Task: estimate the r2SCAN result for La2MgRh4Ge3 (P-4m2).
Answer: formation enthalpy -0.89 eV atom⁻¹

Q: What does r2SCAN+rVV10 give for CsScSnCl6 (P312)?
A: The formation enthalpy is -2.04 eV atom⁻¹.

Task: estimate the r2SCAN result for Fe2IrAl (#216).
Answer: formation enthalpy -0.42 eV atom⁻¹

Task: estimate the r2SCAN+U+rVV10 result for Rb3Ag2CoCl9 (#164).
Answer: formation enthalpy -1.37 eV atom⁻¹